Calculated properties

compound & symmetry & system & functional & remark & substitution energy [eV] \\
\hline
Y2Ir3Ga & R-3m & gallium-site germanium (Ge_Ga), sublattice concentration 1/4 & PET-OMAD-S (machine-learned potential) & - & -0.10 \\
Sr3Pt & P312 & strontium-site yttrium (Y_Sr), sublattice concentration 1/18 & OFR2 & doubtful: it includes the strain energy of another functional's geometry & 0.23 \\
BaPtCu & P-6m2 & Sr substituting for Ba, 1 in 8 & SOGGA & - & -0.02 \\
rhombohedral cadmium metastannate & - & oxygen-site sulfur (S_O), sublattice concentration 1/24 & r²SCAN & - & 2.80 \\
B2 PdCu & - & palladium-site antimony (Sb_Pd), sublattice concentration 1/16 & SOGGA11 & - & -0.56 \\
Nb14WPt & Cmmm & niobium-site vanadium (site 3 of 6), sublattice concentration 1/28 & r²SCAN & - & 0.30 \\
CoAg2Al2 & I4mm & aluminum-site cadmium (Cd_Al) (12-fold site), sublattice concentration 1/10 & r²SCAN & - & 0.14 \\
In2GaP2As & Cm & Pb substituting for In (next to 1 As and 3 P), 1 in 12 & PBEsol & - & 1.45 \\